First-principles data

Q: What does LDA give for tetragonal Al₄AsS₃ (space group I4/mmm, #139)?
A: The enthalpy of formation is -0.66 eV per atom.

Task: estimate the HSE06 result for monoclinic PdPt₃S₄ (space group C2/m, #12).
Answer: D(E) averaged from about 0.2 eV below to about 0.2 eV above E_F 0.405 states/eV per atom